| crystal | case | theory | remark | reaction threshold energy from thermochemistry at 0 K [eV] |
|---|---|---|---|---|
| gas-phase dissociative ionization e⁻ + ZrPh(OMe)3 → ZrPh(OMe)2⁺ (rearranged) + OCH3 + 2 e⁻ | - | B2GP-PLYP-D3(BJ)//ωB97X-D3(BJ) | not checked against measurements | 10.69 |
| the gas-phase dissociative ionization e⁻ + SiMe2(NMe2)2 → SiMe2(NMe2) + NMe2⁺ (rearranged) + 2 e⁻ | - | B2GP-PLYP-D3(BJ)//ωB97X-D3(BJ) | not checked against measurements | 9.81 |
| gas-phase ion-pair formation e⁻ + SnH3(hmds) → SnH2(hmds)⁺ + H⁻ + e⁻ | hmds: bis(trimethylsilyl)amido | B2GP-PLYP-D3(BJ)//ωB97X-D3(BJ) | not checked against measurements | 9.04 |
| gas-phase dissociative ionization e⁻ + NiMe2(tmeda) → NiMe(tmeda) + CH3⁺ + 2 e⁻ | tmeda: tetramethylethylenediamine | ωB97M-V//ωB97X-D3(BJ) | not checked against measurements | 11.65 |
| gas-phase dissociative ionization e⁻ + LaCp2Br → LaCp2⁺ + Br + 2 e⁻ | - | PBE0-D3(BJ)//ωB97X-D3(BJ) | not checked against measurements | 9.33 |
| the gas-phase ion-pair formation e⁻ + Pd(NH2)(hfac) → Pd(hfac)⁺ + NH2⁻ + e⁻ | hfac: hexafluoroacetylacetonato | PBE0-D3(BJ)//ωB97X-D3(BJ) | not checked against measurements | 10.18 |
| gas-phase ion-pair formation e⁻ + HfBr(NMe2) → HfBr⁻ + NMe2⁺ (rearranged) + e⁻ | - | B2GP-PLYP-D3(BJ)//ωB97X-D3(BJ) | not checked against measurements; the spin-orbit correction may lower a closed shell slightly too much | 9.42 |
| gas-phase ion-pair formation e⁻ + La(NH2)(OEt)2 → La(OEt)2⁺ + NH2⁻ + e⁻ | - | PBE0-D3(BJ)//ωB97X-D3(BJ) | not checked against measurements | 7.92 |
| the gas-phase dissociative electron attachment e⁻ + In(OH)(Me-amd)2 → In(Me-amd)2 + OH⁻ | Me-amd: N,N'-dimethylacetamidinato | PBE0-D3(BJ)//ωB97X-D3(BJ) | not checked against measurements | 2.20 |
| gas-phase dissociative ionization e⁻ + ZrH(iPr)3 → Zr(iPr)3⁺ (rearranged) + H + 2 e⁻ | - | ωB97M-V//ωB97X-D3(BJ) | not checked against measurements | 8.08 |
| gas-phase ion-pair formation e⁻ + SeH(NEt2) → SeH⁻ + NEt2⁺ (rearranged) + e⁻ | - | PBE0-D3(BJ)//ωB97X-D3(BJ) | not checked against measurements | 5.01 |
| the gas-phase dissociative ionization e⁻ + Nb(iPr)F4 → Nb(iPr)F3⁺ + F + 2 e⁻ | - | ωB97M-V//ωB97X-D3(BJ) | not checked against measurements | 12.48 |